Ba₂CaMgSe₄ [P2/m] / DFT (PBEsol) (remark: doubtful) / electron band mass 0.41 m₀
AlGa₂In₂N₅ [R3m] / r2SCAN meta-GGA / electron band mass 0.13 m₀
Cs4IF3 [Pm-3m] / DFT (PBEsol) / electron band mass 0.44 m₀
Ga₃InS₂Se₄ [Cm] / r2SCAN meta-GGA / electron band mass 0.26 m₀
BiBr₅Cs₂IIn [P1] / r2SCAN meta-GGA (remark: doubtful) / electron band mass 0.19 m₀
AlCu₂InTe₄ [I4̄] / HSE12 / electron band mass 0.14 m₀
Al₂AsCuTe₂ [I4̄m2] / LDA+U / electron band mass 0.21 m₀
AsGePZn [Cc] / WC (remark: doubtful) / electron band mass 0.06 m₀